First-principles data

formula  space group  case  functional  remark  result
tetragonal rutile SnO$_{2}$  -  molybdenum in an interstitial position (Mo$_\text{i}$)  r2SCAN  -  net atomic charge of Mo from Bader analysis, defect charge state +3 1.81 e; net atomic charge of Mo from Bader analysis, defect charge state +2 1.74 e
a-InGaZnO$_{4}$ (low density, 5.24 g/cc)  -  Ga atom (bonded to 4 O at 1.80 to 1.94 Å), defect-free, quenched sample 1  r2SCAN with semicore states  such values missed their lab check; a learned potential made the glass  ⁷¹Ga quadrupole coupling constant (C_Q) 20.3 MHz
CH$_{3}$NH$_{2}$* → CH$_{3}$NH* + H* on the Si-terminated TaSi$_{2}$(10$\bar{1}$2) surface  -  -  rev-vdW-DF2  not checked against measurements  reaction energy at infinite separation of the adsorbed species -0.74 eV
Si in place of one Ni atom 0.7 Å below the Si-terminated NiSi2(111) surface  -  -  rev-vdW-DF2  this method missed its lab check on pure metals  formation energy of substitutional Si on the Ni site, referenced to solid Si and ferromagnetic solid Ni 2.13 eV; seg. energy (ref. like site at depth 3.8 Å, negative favors this site) -0.83 eV
amorphous In-Ga-Zn oxide (In:Ga:Zn = 4:1:1)  -  In atom (bonded to 4 O; 3.72 Å from the defect) at an O vacancy holding one H (charge +1; as H on metal; the missing O was bonded to 2 In, 1 Ga and 1 Zn; nearest metals In at 2.1 Å, Ga at 2.1 Å, In at 2.2 Å, Zn at 2.4 Å and Zn at 3.4 Å)  r2SCAN  such values missed their lab check, which had only other elements; a learned potential made the glass  quadrupole coupling constant C_Q of ¹¹⁵In -226 MHz; electric-field-gradient (EFG) asymmetry η 0.63
clean Ga-adatom GaN(000$\bar{1}$)-(2×2) surface  -  neutral O atom on N's site, 1.05 nm² cell  rev-vdW-DF2//r2SCAN+rVV10  r2SCAN+rVV10 missed its lab check; includes a rearrangement of the surface; the polar slab has an unscreened field; the reference has a trapped carrier, so it depends on that one's depth  segregation energy from the fifth atomic layer to the top atomic layer (a site that bears an adatom) (negative if favourable) -0.73 eV; E$_{seg}$ (atomic layer 5 → 3, negative if favorable) -0.46 eV
the reaction Sc(MeCp)3(g) + 9/4 [AlH(CH3)2]2(g) → Al3Sc(s) + 3/2 Al(CH3)3(g) + 3 cyclo[C(CH2)CHCHCHCH](g) + 3/2 H2(g) + 9/2 CH4(g)  -  -  optB88-vdW//rev-vdW-DF2  this method missed its lab check, putting depositions too far uphill  electronic energy change of the reaction, ΔE 4.39 eV; Gibbs free energy change at 200 °C for gaseous reactants and products each at 1 bar -0.30 eV; Gibbs free energy change at 300 °C for gaseous reactants and products each at 1 bar -1.22 eV; Gibbs free energy change at 400 °C for gaseous reactants and products each at 1 bar -2.12 eV
reaction Ru(CH2CHCHCH2)(PhEt)(g) + 16 CH3CH2OH(g) → Ru(s) + 16 CH3CHO(g) + 12 CH4(g)  -  PhEt: ethylbenzene  rev-vdW-DF2  this method missed its lab check, putting depositions too far uphill  electronic energy change of the reaction, ΔE 1.03 eV; Gibbs free energy change at 200 °C for gaseous reactants and products each at 1 bar -9.05 eV; Gibbs free energy change at 300 °C for gaseous reactants and products each at 1 bar -10.74 eV; Gibbs free energy change at 400 °C for gaseous reactants and products each at 1 bar -12.43 eV
product surface of O-H* + WF$_{6}$ → O-WF$_{5}$* + HF on methylated amorphous SiO$_{2}$ (a model for SiOCH with 2.8 Si-CH$_{3}$ and 1.4 OH per square nanometer)  -  H2 adsorbed, 1.45 nm² cell, gas at 10 Pa  transition-state theory on r2SCAN+rVV10  not checked against measurements; one patch of a glass that a learned potential made; the slab may have a lower form  base-10 logarithm of the equilibrium fractional coverage of the intact adsorbate at 250 °C, without reactions -7.3
clean TiN(100)  -  reaction MoF6 → MoF5* + F* at a full inhibitor layer of bis(dimethylamino)dimethylsilane (bound by SiMe2(NMe2)2 → SiC4H12N* + C2H6N*; 1.1 per nm²), less one molecule per cell,, 1.78 nm² cell, gas at 10 Pa  transition-state theory on r2SCAN+rVV10  not checked against measurements; a higher saddle may lie on the way; the rate leaves out the wait in a deeper state, so may be far too fast; with estimated vibrations  Arrhenius activation energy of the surface reaction starting from the adsorbed state at 400 °C 0.98 eV; log10 of the frequency factor for reaction of the adsorbed molecule in s⁻¹ at 400 °C 13.2; common logarithm of the forward reaction rate coefficient (per second, from the adsorbed state) at 400 °C 5.9; log10(k$_{rev}$/s⁻¹) at 400 °C -6.9; log10 of the reaction probability at 400 °C 0.0
zinc blende InP  F$\bar{4}$3m  substitutional beryllium on the indium site (Be$_\text{In}$), charge -1, no free-carrier scattering  PBEsol (partly with r2SCAN force constants) + T-matrix and Boltzmann transport  the same calculation in r2SCAN missed its lab check on dopants that give free carriers; the defect's scattering is probably a little low  300 K lattice thermal conductivity at a defect density of 1E17 cm-3 51.0 W m-1 K-1; lattice thermal conductivity at 300 K for a defect concentration of 1 × 10¹⁸ cm⁻³ 50.3 W m-1 K-1; lattice heat conductivity for 1 × 10¹⁹ defects per cubic centimeter at 300 K 44.3 W m-1 K-1; phonon thermal conductivity at 300 K and a defect density of 1 × 10²⁰ cm⁻³ 25.5 W m-1 K-1; lattice thermal conductivity κ$_{L}$ (300 K, 1e21 defects/cm³) 10.3 W m-1 K-1
C-doped GaAs (F-43m, 6.25% of Ga sites substituted, 1.4×10²¹ cm⁻³)  -  periodic array of neutral dopants, at the undoped r2SCAN lattice, no spin-orbit coupling  LAK on r2SCAN geometries  not checked against measurements; its carriers are neither clearly free nor bound  total magnetization per dopant atom 0.30 Bohr magnetons; magnetic moment of the carbon atom 0.04 Bohr magnetons; spin moment on the atoms adjacent to C 0.06 Bohr magnetons
wurtzite GaN with Sc on 50% of the cation sites, with the dopants confined to every second basal plane  -  stress-free, Ga24Sc24N48 cell, uniform polarization reversal through the layered hexagonal structure  r2SCAN  not checked against measurements  ΔE$_{sw}$ (switching barrier) 115.4 meV per formula unit; total energy change on polarization reversal with the dopant configuration frozen 0.1 meV per formula unit
α-ThSi2-type LaSi$_{2}$  -  averaged over orientations, single crystal with fully diffuse surfaces  RPBE + a Boltzmann size-effect model  not checked against measurements; its bulk resistivity comes from a calculation that missed its lab check  electrical resistivity as a 5 nm thin film at 295 K 38.8 micro-ohm cm; electrical resistivity as a 10 nm thin film at 295 K 31.8 micro-ohm cm; electrical resistivity as a 20 nm thin film at 295 K 28.3 micro-ohm cm; electrical resistivity as a 50 nm thin film at 295 K 26.3 micro-ohm cm
gas-phase dissociative electron attachment e⁻ + Si(OMe)3(OiPr) → Si(OMe)3 + OiPr⁻  -  -  PBE0-D3(BJ)//ωB97X-D3(BJ)  not checked against measurements  thermodynamic threshold (T = 0 K) 3.49 eV
gas-phase ion-pair formation e⁻ + BMe(OiPr) → BMe⁺ + OiPr⁻ + e⁻  -  -  CCSD(T)//ωB97X-D3(BJ)  not checked against measurements  thermodynamic threshold (T = 0 K) 11.73 eV
amorphous In-Ga-Zn-O (In:Ga:Zn = 2:1:3)  -  O atom (of a hydroxyl; neighbours Zn at 2.03 Å (which has 3 O), Zn at 2.08 Å (5 O), Zn at 2.09 Å (4 O), Zn at 2.20 Å (5 O); H at 1.059 Å; 1.06 Å from the defect) at interstitial H (charge -1; as a hydroxyl; nearest metals Zn at 2.3 Å, Zn at 2.4 Å, Zn at 2.5 Å, In at 2.5 Å and Zn at 2.7 Å)  LAK on r2SCAN geometries  such values missed their lab check; a learned potential made the glass; it may ionize in a larger cell; metals trap two of the electrons, and in HSE06 such forms are almost never as stable as charge +1; includes a lasting rearrangement of the glass  ¹⁷O quadrupole coupling constant (C_Q) -1.58 MHz; electric-field-gradient (EFG) asymmetry η 0.88
the reaction RhH(PF3)4* → RhH(PF3)3* + PF3* on Al/Rh-terminated RhAl(110)  -  -  RPBE//rev-vdW-DF2  this method puts whole depositions too far uphill  reaction energy at infinite separation of the adsorbed species -2.13 eV
second intermediate in the aqueous cleavage of the Si-O bond of Si(OSiH3)(OH)2-OSiH3 (a cluster model of SiO2) by water  -  3 further explicit waters, in pure water, associative path; at this point: adduct  ωB97M-V/SMD//B3LYP-D4  -  WBI of the Si–O bond to the leaving group 0.48; IAO charge on the central Si atom 1.86 e; leaving-oxygen IAO charge -0.97 e
initially bare Si0.5Ge0.5(100), with buckled dimers (p(2×2)), after adsorbing 16.3 F per nm²  -  removal of one surface atom as SiF3(g), 1.23 nm² cell  rev-vdW-DF2//r2SCAN+rVV10  not checked against measurements; a rebuilt layer, which a real surface needn't reach; an upper bound; one random arrangement of the alloy  lowest removal energy found among the sites, with any ligands supplied by the surface 2.71 eV
layered hexagonal (held flat) ZnO with Cd on 8.33% of the cation sites  -  stress-free, one quasi-random Zn44Cd4O48 cell  HSE06 on r2SCAN+rVV10 geometries  not checked against measurements  valence-band maximum relative to that of the wurtzite phase, aligned at the anions -0.12 eV; conduction-band offset relative to the wurtzite phase, aligned at the anions 0.03 eV
zinc blende SiC  -  ruthenium hopping between interstitial positions, path: the lowest for long-range travel, charge +2  r2SCAN  a rival form or path lies close; not checked against measurements  diffusion barrier at -1.5% volume change under isotropic (hydrostatic) strain 3.208 eV; diffusion barrier at +1.5% volume change under isotropic (hydrostatic) strain 3.086 eV; minimum hopping barrier among orientations at ε$_{biaxial}$ = -2% in the (001) plane 3.138 eV; minimum hopping barrier among orientations at ε$_{biaxial}$ = +2% in the (001) plane 2.902 eV; diffusion barrier for the most favourable orientation under uniaxial [110] loading, strain -1% 3.112 eV; diffusion barrier for the most favourable orientation under uniaxial [110] loading, strain +1% 3.072 eV
Ru$_{2}$LaSi$_{2}$  I4/mmm  r2SCAN structure  r2SCAN with spin–orbit coupling  -  Fermi velocity averaged over the Fermi surface 5.95 ×10⁵ m/s
wurtzite GaN  P6$_{3}$mc  gallium-on-nitrogen antisite (Ga$_\text{N}$), net spin 3 μB at charge +1 and 2 μB at charge 0  HSE06  such values missed their lab check  relaxation energy in charge state +1, from the equilibrium geometry of charge state 0 0.56 eV; Huang–Rhys factor S for relaxation in charge state +1 from the geometry of charge state 0 14; effective vibrational energy ħΩ of the charge +1 state along the +1/0 configuration coordinate 34 meV; relaxation energy in charge state 0, from the equilibrium geometry of charge state +1 0.59 eV; Huang–Rhys factor S for relaxation in charge state 0 from the geometry of charge state +1 14; effective vibrational energy ħΩ of the charge 0 state along the +1/0 configuration coordinate 37 meV
indium gallium oxide (amorphous, 1 In per 1 Ga)  -  O atom (bonded to 2 In and 1 Ga; 3.34 Å from the defect) at an O vacancy (charge +2; the missing O was bonded to 2 In and 1 Ga; nearest metals In at 2.1 Å, In at 2.4 Å, Ga at 2.6 Å, Ga at 3.6 Å and In at 3.7 Å)  r2SCAN  such values missed their lab check; a learned potential made the glass; includes a lasting rearrangement of the glass  ¹⁷O quadrupole coupling constant (C_Q) 4.07 MHz; electric-field-gradient (EFG) asymmetry η 0.84
amorphous In-Ga-Zn-O (In:Ga:Zn = 3:1:1)  -  O atom (bonded to 3 In and 1 Ga; 2.77 Å from the defect) at an O vacancy holding one H (charge -1; as H on metal; the missing O was bonded to 2 In and 1 Zn; nearest metals In at 1.6 Å, In at 2.1 Å, In at 2.2 Å, Zn at 2.6 Å and Zn at 3.1 Å)  LAK on r2SCAN geometries  such values missed their lab check; a learned potential made the glass; it may ionize in a larger cell; metals trap two of the electrons, and in HSE06 such forms are almost never as stable as charge +1  ¹⁷O quadrupole coupling constant (C_Q) -1.89 MHz
gaseous SeMe(NCO)  -  name: (isocyanato)(methyl)selenium  ωB97M-V//ωB97X-D3(BJ)  -  Se 4p contribution to the orbital from which the electron is removed in vertical ionisation 75 %; N 2p contribution to the orbital from which the electron is removed in vertical ionisation 11 %; O 2p contribution to the orbital from which the electron is removed in vertical ionisation 7 %; root-mean-square orbital radius r$_{rms}$ of the electron removed by vertical ionization 1.8 Å
single Fe atom on freestanding monolayer h-BN with a tetravacancy (one N and its three nearest neighbours missing)  -  where it lands  r2SCAN+rVV10  -  net Bader charge of Fe 1.33 e; Hirshfeld magnetic moment of Fe 2.81 Bohr magnetons; net spin magnetization 4 Bohr magnetons; minimum Fe–N distance 1.75 Å; minimum Fe–B distance 2.30 Å
NH$_{2}$/NH-terminated amorphous Si$_{3}$N$_{4}$ (4.3 NH$_{2}$/nm², 4.3 NH/nm²)  -  reaction N-H* + MoOF4 → N-MoOF3* + HF at a full inhibitor layer of acetic acid (bound by AcOH + NH2* → C2H3O2* + NH3; 4.3 per nm²), 1.16 nm² cell, gas at 10 Pa  transition-state theory on r2SCAN+rVV10  not checked against measurements; a structure isn't fully relaxed; from a constrained structure, not a true saddle; its edge-sharing tetrahedra may be unusually reactive; one patch of a glass that a learned potential made; the slab has a lower form; with estimated vibrations  log10 of the net rate per site in s⁻¹ at 250 °C, ignoring competing reactions 0.2; log10 of the net rate per site in s⁻¹ at 400 °C, ignoring competing reactions 0.5; log10 of the net rate per site in s⁻¹ at 550 °C, ignoring competing reactions 0.7
gas-phase reaction SiH3N(C(CH3)(NCH3))(CH3) → SiHN(C(CH3)(NCH3))(CH3) + H2  -  -  optB88-vdW//PBE0-D3(BJ)  the same calculation in ωB97M-V missed its lab check on main-group barriers  activation enthalpy at 298 K (one step) 209.8 kJ mol⁻¹
rutile TiO$_{2}$ with 1 Ti replaced by Al and 1 O by F in a supercell of 8 formula units  -  lowest arrangement found, (101) film clamped to the lattice of IrO2, space group P1, the ideal rutile cell's axes  PBEsol  the same calculation in PBEsol on the r2SCAN+rVV10 structure missed its lab check; for one orientation of the dopants  electronic contribution to the permittivity along a 6.43; bb component of the electronic dielectric tensor 6.23; ε$_{∞}$ along c 7.37
L12 TiZn3  Pm-3m  -  optB88-vdW//rev-vdW-DF2  not checked against measurements  formation energy -0.20 eV per atom